Computed values

formula & symmetry & system & theory & remark & result \\
\hline
an extra Co atom in amorphous Na2Si2O5 & - & charge 0, mean over cells & DD-PBE0 on r2SCAN geometries & not checked against measurements; a learned potential made the glass; an electronic state is unsure; a lower path may be missing & barrier to diffuse 10 Å from its lowest-energy site 1.65 eV \\
gaseous Ru(allyl) & - & name: (allyl)ruthenium & binary-encounter-Bethe (BEB) theory on G0W0 levels//ωB97X-D3(BJ) & not checked against measurements & electron-impact total ionization cross section (TICS) at 8 eV 0.480 Å²; electron-impact total ionization cross section (TICS) at 10 eV 1.87 Å²; electron-impact total ionization cross section (TICS) at 12 eV 3.48 Å²; electron-impact total ionization cross section (TICS) at 15 eV 5.89 Å²; electron-impact total ionization cross section (TICS) at 20 eV 9.52 Å²; electron-impact total ionization cross section (TICS) at 30 eV 14.1 Å² \\
amorphous In-Zn mixed oxide with a molar In-to-Zn ratio of 1:2 & - & In atom (bonded to 6 O at 2.12 to 2.26 Å), defect-free, quenched sample 7 & r²SCAN & such values missed their lab check, which had only other elements; a learned potential made the glass & ¹¹⁵In nuclear quadrupole coupling constant (C_Q) -174 MHz; electric-field-gradient (EFG) asymmetry η 0.53 \\
(2×1) Si0.5Ge0.5(100) with one fluorine atom chemisorbed on each atom of the surface dimers & - & etch step F2(g) → F (on a further Ge and a further Ge) + F (on the site's own Ge), with the surface's Ge-Ge parted (the first reaction of F2 near the Ge-Si back bond of (*Ge)(*Si)GeF2; once the site has reacted with 1 F2), at a site with one Ge that starts bonded to F at 1.72, F at 1.78, Si at 2.40 and Ge at 2.43 Å, 1.22 nm² cell & rev-vdW-DF2//r2SCAN+rVV10 & not checked against measurements; one random arrangement of the alloy & E_ads = E(surface + reactant) − E(surface) − E(reactant) -0.06 eV; relative energy of the product (separated reactants = 0) -4.71 eV \\
Cr at the Σ3 (110) twist grain boundary in bcc Mo & - & one solute atom per 0.84 nm² & r²SCAN & only its sign was checked against measurements & Rice-Wang ΔW_sep per solute, most favorable free-surface site on either side of the fracture (< 0 embrittling) -0.31 eV; W_sep(segregated) − W_sep(clean), solute at the lowest-energy site on either fracture surface -0.06 J/m² \\
SiHCl3* → SiHCl2* + Cl* on Si-terminated C54-TiSi2(111) with 13.2 F/nm² preadsorbed & - & 1.36 nm² cell & harmonic transition-state theory on rev-vdW-DF2 & this method missed its lab check on clean surfaces' barriers; the surface itself rearranges; counts from the reactant's rearranged layer; the search may have missed a lower arrangement of the layer; may include a further rebuilding of the surface; the layer is metastable; may be too fast, as any rise to the separated fragments isn't counted; further bonds break past the saddle & common logarithm of the reaction probability per surface collision from the gas phase at 300 °C, layer blocking not included -23.8 \\
In-Ga-Zn oxide (amorphous, 1:2:1 metal atomic ratio) & - & In atom (with a share of the trapped electrons; neighbours O at 2.16, 2.24, 2.26, 2.48 and 2.49 Å; nearest metal Ga at 2.72 Å; 2.92 Å from the defect) at interstitial H (charge -1; as a hydroxyl; nearest metals Ga at 2.3 Å, Ga at 2.4 Å, In at 2.5 Å, Ga at 2.6 Å and In at 2.9 Å) & r²SCAN & a learned potential made the glass; metals trap two of the electrons, and in HSE06 such forms are almost never as stable as charge +1; includes a lasting rearrangement of the glass & change in atomic-sphere s occupancy Δns (same atom, with the defect minus without) 0.10 \\
gaseous CrCp(CO)(NO)⁺ & - & doublet, cation of: carbonyl(cyclopentadienyl)(nitrosyl)chromium & r2SCAN-D4//ωB97X-D3(BJ) & the quartet is spin-contaminated, so the true gap may differ much; a ground state's spin is unsure & electronic energy difference E(quartet) − E(doublet) 0.14 eV \\
Al2O3/Ge(001) interface & - & O atom (bonded to 2 Al at 1.88 to 1.93 Å and 1 Ge at 1.89 Å; 3.4 Å from the defect's centre; 1.2 Å into the amorphous Al2O3 from the interface) at a Ge dangling bond (backed by three Ge) with N in place of the Ge (charge 0; 1.1 Å into the Ge from the interface) in a stack & PBEsol ΔSCF on HSE06 geometries & atoms' shifts narrowly missed their lab check; one small model of the interface & O 1s chemical shift relative to the same atom in the absence of the defect -0.20 eV; initial-state component of the O 1s CLS vs. the same atom in the defect-free cell -0.12 eV; core-hole screening contribution to the O 1s shift with respect to the same atom in the absence of the defect -0.08 eV \\
decomposition of adsorbed AlH to Al and H adatoms over aluminum-terminated NiAl(100) & - & - & optB88-vdW//rev-vdW-DF2 & this method puts whole depositions too far uphill & reaction energy with each species adsorbed separately -0.27 eV \\
Si(111), with one H on each top Si atom & - & C atom (in C5H9O2; bonded to 3 H and C; one of 2 alike) of reacted acetylacetone (enol) (turned into C5H9O2 (with H from the slab, on Si)), coverage 0.87 per nm² & PBEsol ΔSCF on r2SCAN+rVV10 geometries & not checked against measurements; other products may be lower & C 1s chemical shift relative to C bonded to 3 H and C in gas-phase Hacac, mean of 2 such atoms -1.68 eV \\
interstitial hydrogen near the interface between amorphous HfO2 and the underlying amorphous SiO2 & - & 1.8 Å into the amorphous HfO2 from interface 1, bonded to 1 O at charge +1, bonded to 2 Hf at charge -1, Fermi level at the VBM of amorphous HfO2, against H2 molecules & HSE & one site in one model; not checked against measurements & defect formation energy in charge state -1 4.62 eV \\
BH3* dissociation into BH2* + H* on the Ir(111) surface at an acac coverage of 1.9 nm⁻² & - & 1.61 nm² cell, acac: acetylacetonate & harmonic transition-state theory on rev-vdW-DF2 & this method missed its lab check on clean surfaces' barriers; any barrier to entering the layer is left out; the saddle is mainly another motion than the bond's breaking; further bonds break past the saddle & common logarithm of the reaction probability per surface collision from the gas phase at 300 °C, layer blocking not included 0.0 \\
tetragonal Hf0.5Zr0.5O2:Y,P (P42/nmc, 6.25% Y and 6.25% P relative to all cations) & - & stress-free, one quasi-random Hf14Zr14Y2P2O64 cell & r2SCAN+rVV10 & the tetragonal cell is distorted, and is tetragonal only on average & average transverse effective charge Z*T of Y 3.99 e; average transverse effective charge Z*T of Hf 5.26 e; average transverse effective charge Z*T of Zr 5.33 e; average transverse effective charge Z*T of P 4.04 e; average transverse effective charge Z*T of O -2.57 e \\
hydroxylated α-Al2O3(0001), with 15.3 bridging OH per nm² & - & C atom (in C7H11NZr; bonded to 3 H and N; one of 2 alike) of the adsorbed product of the step O-H* + O-Zr(C5H5)(NMe2)2* → (O)2Zr(C5H5)(NMe2)* + HNMe2 (earlier: ZrCp(NMe2)3 binds at O-H and loses NMe2 as HNMe2), coverage 0.73 per nm² & r2SCAN ΔSCF on r2SCAN+rVV10 geometries & not checked against measurements; the product may have lower forms & XPS chemical shift of C 1s relative to carbon bonded to 3 H and N in gaseous cyclopentadienyl tris(dimethylamino)zirconium -1.35 eV; initial-state part of the C 1s shift (relative to C bonded to 3 H and N in gaseous ZrCp(NMe2)3) -0.62 eV; final-state C 1s core-level shift contribution relative to the C bonded to 3 H and N in free ZrCp(NMe2)3 molecules -0.73 eV \\
tetragonal lead titanium oxide & P4mm & Pt at the Ti position (PtTi) & r2SCAN with HSE06 band edges & a further charge may be stable & highest stable charge state 1 e; minimum stable charge q_min -4 e \\